Computed values

- monoclinic zirconia (space group #14), Ti–F complex (TiZr–FO), charge -1, spin 1, on the O site with 3 Zr at a mean 2.09 Å, about C1 symmetry, nucleus: O with 3 Zr at 2.12 to 2.20 Å and 1 Ti at 2.24 Å, 2.24 Å from the atom with the most spin: hybrid DFT (HSE06) integrated p spin density inside the atomic PAW sphere 0.002 electrons